Computed values

Compound & Space group & Functional & Result \\
\hline
LiZnAs & No. 129 & r2SCAN & hole conductivity effective mass (directional harmonic mean) 0.285 m_e \\
AgCd$_{2}$InS$_{4}$ & No. 121 & LDA & Debye temperature from elastic constants 218.1 K \\